Cu5AuPt6 (space group No. 71), neutral Pt-on-Cu antisite (site 2 of 3), relative to the pure elements, supercell of 36 atoms by MACE-MPA-0 (machine-learned potential) -> formation energy E_f 0.19 eV
Al3Co2Si (space group No. 227) by PET-OMat-S (machine-learned potential) -> E_f -0.48 eV atom⁻¹
cesium tetrachloroaluminate (CsAlCl4) (space group No. 62), neutral Cl monovacancy (site 1 of 3), periodic cell with 24 atoms by HSE06 -> calculated max. energy gap near E_F 3.217 eV, calculated E_LUMO − E_HOMO 2.274 eV, net μ_spin per cell 1 μB, highest spin moment of any atom 0.218 μB
CoMnCrSi(110) slab (space group No. 216), 4.0 Å thick by WC -> calculated E_g 0.00 eV
GaCu3Ca2(10-10) slab (space group No. 194), 9.2 Å thick by PET-MAD-S 1.6 (machine-learned potential) -> surface energy γ 0.76 J/m2
TlK (space group No. 194), Au-on-Tl substitution (site 1 of 2), 1 of 16 replaced by GGA-PBEsol (remark: doubtful: the moment doesn't fit the electron count, so bands are partly filled on this k-mesh) -> net μ_spin per cell 1.383 μB, highest spin moment of any atom 0.060 μB
Ca3PdIn3Ge2 (space group P31m), neutral Pd-on-Ge antisite, 27-atom cell by HSE06 -> D(E) averaged from about 0.4 eV below to about 0.4 eV above E_F 0.282 states/eV per atom
Nb2Ti2CN3(010) slab (space group No. 12), 7.6 Å thick by HSEsol -> WF 3.27 eV
bct tin(101) slab (space group No. 139), 10.3 Å thick by r²SCAN+SOC -> WF 4.25 eV [experiment: Sn (phase not stated): work function 4.42 eV (polycrystal, less well substantiated, contact potential difference)]
Ni6Ir2Mn(100) slab (space group No. 2), 8.6 Å thick by HSE06 (remark: not the ground state; doubtful: it includes the strain energy of another functional's geometry) -> surface energy γ 2.33 J/m2
perovskite GaYO3(001) slab (space group No. 62), 7.9 Å thick by r²SCAN -> IP 6.26 eV
Na2TiNi2S4 (space group C2/m) by HSE06 -> D(E) averaged from about 0.2 eV below to about 0.2 eV above E_F 0.318 states/eV per atom
NbRh5 (space group Cmmm), (100) surface, 3.8 Å film by r²SCAN -> avg. NN distance r_NN 2.560 Å, film thickness (nucleus to nucleus) 1.811 Å, minimum interatomic distance 2.527 Å
W4Rh5Zn (space group P4/mmm) by PET-MAD-S 1.6 (machine-learned potential) (remark: without LO-TO splitting) -> top zone-centre optical mode 236 cm-1
AsP5, neutral P-on-As antisite in a sheet, 30-atom cell by HSE06 -> thickness between the outermost atoms 3.006 Å, mean radial shift ⟨Δr⟩ of the defect's first neighbours (negative if inward) -0.059 Å, greatest distance moved by any host atom 0.106 Å
Ba6NO3F2(010) slab (space group No. 12), 11.7 Å thick by r²SCAN+D3(BJ)-ATM -> WF 2.37 eV
VS2N3Br2 (space group No. 2), neutral Br monovacancy (1-fold site), periodic cell with 32 atoms by LDA -> net μ_spin per cell 1.001 μB, highest spin moment of any atom 0.687 μB
AuIr5 (space group No. 10) by WC -> D(E) averaged from about 0.4 eV below to about 0.4 eV above E_F 1.236 states/eV per atom
chalcopyrite cadmium silicon arsenide, Nb-on-Cd substitution, 1 of 10 replaced by r²SCAN+rVV10 -> net μ_spin per cell 1 μB, highest spin moment of any atom 0.576 μB
Bi2LaLi2Na (space group No. 12), neutral Bi monovacancy, periodic cell with 24 atoms by r²SCAN -> mean radial shift ⟨Δr⟩ of the defect's first neighbours (negative if inward) 0.034 Å, greatest distance moved by any host atom 0.139 Å
WNb4TiC4 (space group No. 2), Mg-on-Ti substitution, 1 of 4 replaced by GGA-PBEsol -> D(E) averaged from about 0.4 eV below to about 0.4 eV above E_F 0.385 states/eV per atom
zinc bromide (ZnBr2) (space group No. 122), (110) facet, 6.1 Å thick by LDA -> IP 6.98 eV
VTaO5 (space group No. 62), Re-on-Ta substitution, 1 of 4 replaced by r²SCAN (remark: doubtful: differences from other cells or methods may come from unequal k-meshes, smearings or other settings) -> highest spin moment of any atom 0.809 μB
YSr2AsO6 (space group No. 148), Ge-on-As substitution, 1 of 4 replaced by GGA-PBEsol -> energy of substitution 0.88 eV
Bi3Sr4Ba2O2(101) slab (space group No. 139), 9.9 Å thick by r²SCAN -> D(E) averaged from about 0.2 eV below to about 0.2 eV above E_F 0.693 states/eV per atom
BaGdO3 (space group R-3c), neutral Gd vacancy, 30-atom cell, from the pure elements by HSE06 (remark: doubtful: it includes the strain energy of another functional's geometry) -> formation energy E_f 12.95 eV
CoNi2Cu2 (space group P-3m1), (0001) surface, 10.2 Å film by PBEsol+DMFT -> maximum PM-phase persistent d-shell moment 0.996 μB, max. instantaneous d moment 1.665 μB, effective mass enhancement 2.333
Ba4GeP (space group No. 70), neutral P monovacancy, relative to the pure elements, supercell of 24 atoms by HSE06 (remark: doubtful: it includes the strain energy of another functional's geometry) -> formation energy E_f 3.46 eV
CaCuO2 (space group P4/mmm), Bi substituting for Ca, 1 in 8 by LDA (remark: doubtful: it includes the strain energy of another functional's geometry) -> energy of substitution 4.53 eV
GaAgFr2F6 (space group No. 225), neutral Fr monovacancy, periodic cell with 30 atoms by GGA-PBEsol -> net μ_spin per cell 1 μB, highest spin moment of any atom 0.221 μB
Zr2N2Te (space group No. 164), Hf-on-Zr substitution, 1 of 12 replaced by GGA-PBEsol -> D(E) averaged from about 0.4 eV below to about 0.4 eV above E_F 0.133 states/eV per atom
Au4Lu (space group No. 87) by LDA (remark: doubtful: it includes the strain energy of another functional's geometry) -> E_f -0.59 eV atom⁻¹